Q: What does HSE06 hybrid DFT give for Alᵢ diffusion in gallium phosphide (#216) (zinc-blende, triply positive)?
A: The barrier to long-range migration in three dimensions is 1.21 eV.

Q: What does HSE06 hybrid DFT give for W migration by the interstitial mechanism in SiC (P63mc) (4H, charge 0)?
A: The migration barrier in the (0 0 1) plane is 3.17 eV.

Q: What does HSE06 hybrid DFT give for Mgᵢ diffusion in boron nitride (hexagonal, doubly positive) (remark: this method missed its lab check)?
A: The migration barrier in the (0 0 1) plane is 0.85 eV.

Task: estimate the RPA+ on r2SCAN's orbitals result for Wᵢ diffusion in indium oxide (bixbyite, net charge +4) (remark: In r2SCAN a form with the displaced host atom further from the guest, or the host further rearranged, lies up to 1.2 eV below the lowest compact form; If the spin changes on the way, to 2 unpaired electrons, the barrier in r2SCAN could be as low as 1.58 eV; If the spin changes on the way, to 2 unpaired electrons, the barrier in HSE06 could be as low as 1.50 eV; this method missed its lab check).
Answer: E_mig for diffusion in three dimensions 1.95 eV

Task: estimate the r2SCAN meta-GGA result for Cr migration by the interstitial mechanism in ZnTe (F-43m) (zinc-blende, charge +1, unpaired electrons: 5).
Answer: barrier to long-range migration in three dimensions 0.31 eV

Task: estimate the CCSD(T) embedded in RPA+ result for migration of the O vacancy in hafnium oxide (polar orthorhombic, doubly positive) (remark: not checked against measurements).
Answer: single-hop diffusion barrier at the second-shortest hop distance of 2.54 Å 0.54 eV

Q: What does r2SCAN meta-GGA give for Fᵢ diffusion in indium phosphide (zinc-blende, singly negative) (remark: not checked against measurements)?
A: The E_mig for diffusion in three dimensions is 1.10 eV.

Q: What does RPA+ on HSE06's orbitals give for Br migration by the interstitial mechanism in BAs (zinc-blende, charge -1) (remark: this method missed its lab check)?
A: The E_mig for diffusion in three dimensions is 1.09 eV.

Q: What does CCSD(T) embedded in RPA+ give for migration of the K vacancy in potassium chloride (rock-salt, singly negative)?
A: The Em (shortest jump, 4.45 Å) is 0.70 eV.

Q: What does HSE06 on a learned potential's paths give for Cl migration by the vacancy mechanism in NaGaCl4 (P212121) (charge: -1, path: the easiest)?
A: The activation barrier for hopping is 0.53 eV.

Task: estimate the HSE06 on a learned potential's paths result for Sr migration by the vacancy mechanism in SrSi2O5 (Cmce) (charge: 2, path: the easiest).
Answer: activation barrier for hopping 2.50 eV

Task: estimate the r2SCAN meta-GGA result for Agᵢ diffusion in YAG (#230) (garnet, singly positive).
Answer: barrier to long-range migration in three dimensions 0.58 eV